DFT results

| crystal | case | method | remark | ΔE vs. polar Pca21 film [meV per formula unit] |
|---|---|---|---|---|
| O-deficient, Ca-doped monoclinic Hf₀.₅Zr₀.₅O₂ (P21/c), 3.12% of cation sites holding Ca and 1.56% of O sites empty for charge neutrality | clamped to the polar phase's (001) plane at -1% biaxial strain, in its own lowest orientation, one quasi-random Zr16Hf15CaO63 cell | DFT (LDA) | not checked against measurements | -26.2 |